Q: What does transition-state theory on HSE06-D3(BJ)//r2SCAN+rVV10 give for the ligand transfer F* + AlCl(CH3)2 → Cl* + AlF(CH3)2, which hands Cl to a top Al atom (originally bonded to 3 O and 3 F; already with 2 Cl in place of as many F) on surface-fluorinated α-Al2O3(0001), 15.3 F nm⁻² (1.37 nm² cell) (remark: r2SCAN+rVV10 missed its lab check on barriers; a lower path may exist; a surface atom is also pulled from its site; the products lie above the transition state)?
A: The log10 of the pseudo-first-order rate constant in s⁻¹ per free site, from the gas at 1 Torr and 150 °C is -14.2, the log10 of the pseudo-first-order rate constant in s⁻¹ per free site, from the gas at 1 Torr and 250 °C is -11.4, the log10 of the pseudo-first-order rate constant in s⁻¹ per free site, from the gas at 1 Torr and 350 °C is -9.6, the lg(k/s⁻¹) at 150 °C, reactant already adsorbed is -7.3, the lg(k/s⁻¹) at 250 °C, reactant already adsorbed is -3.6 and the lg(k/s⁻¹) at 350 °C, reactant already adsorbed is -1.1.

Task: estimate the RPBE//rev-vdW-DF2 result for the elementary step SiF2I* → SiF2* + I* on the Si-terminated (011) surface of PtSi (axes b < a < c) (remark: not checked against measurements).
Answer: ΔE_rxn (species adsorbed separately) -0.26 eV

Task: estimate the optB88-vdW//rev-vdW-DF2 result for CHCHCHCCH adsorbed on the Si-terminated NbSi2(10-12) surface (remark: the same calculation in rev-vdW-DF2 missed its lab check).
Answer: ΔE_form (ref. CH4(g) and H2(g)) 4.74 eV

Task: estimate the DD-RSH-CAM result for a Ti interstitial in GaInZnO4 (space group R3m) (remark: a lower state may be missing; a less sure level; the guest may have taken a host atom's site; this method missed its lab check on levels).
Answer: zero-phonon energy for hole capture at a centre of charge +3 3.25 eV, lattice reorganization energy λ (h⁺ capture, initial q = +3) 1.34 eV, average vibrational quantum for hole capture by a center of charge +3 72 meV, lower bound on the Huang–Rhys factor S for hole capture in charge state +3 18.7, crossing-point barrier for nonradiative multiphonon hole capture by the center in charge state +3 0.68 eV and E_em (radiative h⁺ capture, initial charge +3) 1.91 eV

Q: What does r2SCAN give for dissolved Ti in Mo (space group Im-3m) (remark: this method missed its lab check on differences between solutes)?
A: The equilibrium vacancy-mechanism diffusion activation energy Q, measured from its lowest-energy site is 4.60 eV.

Q: What does rev-vdW-DF2 give for an adlayer of IrCp on Al/Ir-terminated IrAl(110) (1.79 nm² cell)?
A: The work function at a coverage of 3.9 per nm² is 3.64 eV, the mean Bader charge per adsorbate at 3.9 per nm² is -0.55 e, the work function at a coverage of 4.5 per nm² is 3.88 eV, the mean Bader charge per adsorbate at 4.5 per nm² is -0.53 e, the work function at a coverage of 5.0 per nm² is 3.98 eV and the mean Bader charge per adsorbate at 5.0 per nm² is -0.61 e.

Task: estimate the r2SCAN result for interstitial Al in MgO (space group Fm-3m) (in the lowest form on its migration path) (remark: not checked against measurements).
Answer: relaxation volume for q = +3, E_F at the VBM 28.0 Å³ and charge-state +3 relaxation volume, Fermi level pinned to the conduction band edge 57.4 Å³

Task: estimate the B2GP-PLYP-D3(BJ)//ωB97X-D3(BJ) result for the gas-phase dissociative electron attachment e⁻ + TiCl2(OtBu) → TiCl2 + OtBu⁻ (remark: not checked against measurements).
Answer: thermodynamic energy threshold E_thr at 0 K 2.99 eV

Task: estimate the harmonic transition-state theory on r2SCAN+rVV10//rev-vdW-DF2 result for the reaction Rh(acac)2* + H* → Rh(acac)* + Hacac* on Al/Rh-terminated RhAl(110) (Hacac: acetylacetone (enol), acac: acetylacetonate) (remark: the same calculation in rev-vdW-DF2 missed its lab check on barriers; the barrier may be far too high, as the path may not begin at the reactant's lowest pose; only an estimate, as no saddle converged).
Answer: log10 of the forward rate coefficient in s⁻¹ per surface site at 200 °C, for unit coverages of the reactants -6.4, log10 of the forward rate coefficient in s⁻¹ per surface site at 300 °C, for unit coverages of the reactants -2.9, log10 of the forward rate coefficient in s⁻¹ per surface site at 400 °C, for unit coverages of the reactants -0.5 and log10 of the reverse rate coefficient in s⁻¹ per surface site at 300 °C, for unit coverages of the reacting species 1.7

Task: estimate the LAK on r2SCAN geometries result for an O atom (bonded to 3 In and 1 Zn; 2.14 Å from the defect) at interstitial H (charge -1; as a hydroxyl; nearest metals Zn at 2.3 Å, Zn at 2.3 Å, Zn at 2.5 Å, In at 2.7 Å and In at 3.1 Å) in amorphous phase of In-Ga-Zn-O with 4:2:3 cation stoichiometry (remark: such values missed their lab check; a learned potential made the glass; it may ionize in a larger cell; metals trap two of the electrons, and in HSE06 such forms are almost never as stable as charge +1).
Answer: ¹⁷O NMR quadrupolar coupling parameter C_Q 2.12 MHz

Q: What does r2SCAN give for an Au interstitial in β-Si3N4 (charge -1, atom: Au with 5 Si at 2.61 to 3.09 Å and 9 N at 2.65 to 2.92 Å, part of the defect)?
A: The ground-state Bader charge of Au is -0.74 e.

Q: What does HSE06 give for an O vacancy with added Cl near the interface of amorphous Al2O3 on amorphous InGaZnO4 (2.0 Å into the amorphous Al2O3 from interface 1) (remark: one site in one model; shallow levels aren't counted)?
A: The charge state stable throughout the band gap of amorphous InGaZnO4 is 1 e.